r2SCAN predicts that Fe2VZn in P4/mmm has a mean Bader basin volume (V) of 10.1 Å³, a mean Bader basin volume (Fe) of 13.3 Å³ and a mean Bader basin volume (Zn) of 13.1 Å³.
r2SCAN gives Au5Mg4Sn in P4/mmm an elastic constant (C11) of 105 GPa, an elastic constant (C12) of 82.0 GPa, an elastic constant (C13) of 83.0 GPa, an elastic constant (C33) of 101 GPa, an elastic constant (C44) of 23.0 GPa and an elastic constant (C66) of 42.9 GPa.